## tetragonal BiTi7 (No. 139), biaxial ε∥ = +1.5%, (110) plane
r2SCAN results
density of states within about 0.2 eV of the Fermi level: 1.143 states/eV per atom
energy relative to the unstrained cell: 5.022 meV/atom
mean in-plane stress, positive in tension: 3.526 GPa

## rhombohedral Tl2Ni3Se2 (No. 166)
r2SCAN results
density of states within about 0.2 eV of the Fermi level: 0.704 states/eV per atom

## Ti2InN (R3m), -1.5% biaxial strain in the (11-20) plane
LDA results
density of states within about 0.2 eV of the Fermi level: 0.580 states/eV per atom
mean Fermi velocity: 2.620 10⁵ m/s

## hexagonal Ag2Ge3 (No. 194)
GAM results
density of states within about 0.2 eV of the Fermi level: 0.424 states/eV per atom

## Co2TaSi2 (I4/mmm)
PBEsol results
remark: doubtful: the average over energy may be far from the value at the Fermi level itself, and can even change the other way
density of states within about 0.2 eV of the Fermi level: 0.473 states/eV per atom

## hexagonal FeRe3 (No. 194), fixed Mn3Fe cell
HSE06 results
density of states within about 0.2 eV of the Fermi level: 0.579 states/eV per atom

## tetragonal Au2Ti (No. 139), biaxial ε∥ = -0.75%, (110) plane
r2SCAN results
density of states within about 0.2 eV of the Fermi level: 0.457 states/eV per atom
mean Fermi velocity: 3.208 10⁵ m/s
spin polarisation near the Fermi level: 45.35 %
largest spin moment on one atom: 0.417 μB
energy relative to the unstrained cell: 2.225 meV/atom
mean in-plane stress, positive in tension: -2.720 GPa

## cubic perovskite BaNbO3 (Pm-3m), at 6 GPa
vdW-DF3-opt2 results
density of states within about 0.2 eV of the Fermi level: 0.244 states/eV per atom

## trigonal Mn6O (No. 162)
PBEsol results
density of states within about 0.2 eV of the Fermi level: 1.132 states/eV per atom
shear modulus (Hill average): 124.0 GPa
Young's modulus (Hill average): 327.7 GPa
elastic constant C11: 435.5 GPa
elastic constant C12: 216.4 GPa
elastic constant C13: 241.6 GPa

## tetragonal Pt5Sc4Y (No. 123)
HSE06 results
remark: doubtful
density of states within about 0.2 eV of the Fermi level: 0.326 states/eV per atom

## W3Au (Pm-3n)
r2SCAN results
density of states within about 0.2 eV of the Fermi level: 0.657 states/eV per atom

## BaSr2Cu4 (Immm), on the lattice of BaSr2Ag4
HSE06 results
density of states within about 0.2 eV of the Fermi level: 0.417 states/eV per atom